DFT results

| Formula | Case | Theory | Remark | Energy of the crystal that it was cut from relative to the bulk monoclinic (P21/c) phase [meV per cation] |
|---|---|---|---|---|
| free-standing (110) slab of tetragonal (P42/nmc) Hf0.5Zr0.5O2 with 8 cation layers | indexing cell 3.6 × 3.6 × 5.2 Å, alternate-plane Hf/Zr order, substitution per face: 2 × (2 F for one O) per 26 Å² | HSE06 on r2SCAN+rVV10 geometries | not checked against measurements | 124.8 |
| free-standing (100) slab of tetragonal (P42/nmc) HfO2 with 8 cation layers | hkl for a 3.6 × 3.6 × 5.2 Å cell, adsorbate-free, in-plane cell optimized, areas quoted as cleaved | r2SCAN+rVV10 | not checked against measurements | 127.8 |
| isolated slab with 5 metal-atom layers built from bulk ferroelectric Pca21 ZrO2 in the (111) orientation | polar axis ∥ c, surface O-to-F exchange (2 F per O) at a coverage of 1 exchanged O per 46 Å² on each face | one-shot HSE06 on r2SCAN+rVV10 orbitals and geometries | not checked against measurements | 62.4 |